First-principles data

Within r²SCAN, Hf2ZrNi4Bi2Sb2 (I-42m) is found to have an average atomic basin volume of hafnium from Bader analysis of 14.7 Å^3, an average atomic basin volume of zirconium from Bader analysis of 15.1 Å^3, an average atomic basin volume of nickel from Bader analysis of 16.6 Å^3, an average atomic basin volume of bismuth from Bader analysis of 30.7 Å^3 and an average atomic basin volume of antimony from Bader analysis of 26.9 Å^3.
LaFe9Al2 (P4/mbm) was studied in r²SCAN, where its average atomic basin volume of lanthanum from Bader analysis equals 20.3 Å^3, its average atomic basin volume of iron from Bader analysis equals 14.2 Å^3 and its average atomic basin volume of aluminum from Bader analysis equals 12.3 Å^3.
NaCuTiSe3 (P21/m) was studied in r²SCAN, where its average atomic basin volume of sodium from Bader analysis equals 9.9 Å^3, its average atomic basin volume of copper from Bader analysis equals 13.0 Å^3, its average atomic basin volume of titanium from Bader analysis equals 9.8 Å^3 and its average atomic basin volume of selenium from Bader analysis equals 31.0 Å^3.
Within r²SCAN, pyrite-type SiAs2 (Pa-3) is found to have an average atomic basin volume of silicon from Bader analysis of 12.1 Å^3 and an average atomic basin volume of arsenic from Bader analysis of 21.7 Å^3.
Within r2SCAN+rVV10, C13H18ClNO2 (P-1) is found to have an average atomic basin volume of carbon from Bader analysis of 9.5 Å^3, an average atomic basin volume of hydrogen from Bader analysis of 5.6 Å^3, an average atomic basin volume of oxygen from Bader analysis of 17.4 Å^3, an average atomic basin volume of nitrogen from Bader analysis of 13.3 Å^3 and an average atomic basin volume of chlorine from Bader analysis of 29.4 Å^3.
Cs2EuNb6Br18 (R-3) was studied in r2SCAN+rVV10, where its average atomic basin volume of cesium from Bader analysis equals 36.5 Å^3, its average atomic basin volume of europium from Bader analysis equals 20.6 Å^3, its average atomic basin volume of niobium from Bader analysis equals 14.8 Å^3 and its average atomic basin volume of bromine from Bader analysis equals 32.9 Å^3.
Within r²SCAN, Sr2CaAu (Cmcm) is found to have an average atomic basin volume of strontium from Bader analysis of 28.6 Å^3, an average atomic basin volume of calcium from Bader analysis of 37.7 Å^3 and an average atomic basin volume of gold from Bader analysis of 59.4 Å^3.
La6NiRu2Cl3 (C2/m) was studied in r2SCAN+rVV10, where its average atomic basin volume of lanthanum from Bader analysis equals 24.9 Å^3, its average atomic basin volume of nickel from Bader analysis equals 26.2 Å^3, its average atomic basin volume of ruthenium from Bader analysis equals 29.8 Å^3 and its average atomic basin volume of chlorine from Bader analysis equals 30.3 Å^3.